{"formula": "NbTa₂GeSi₅", "sg": "C2, monoclinic", "xc": "OFR2", "remark": "doubtful: it includes the strain energy of another functional's geometry", "ΔE_f [eV atom⁻¹]": -0.43}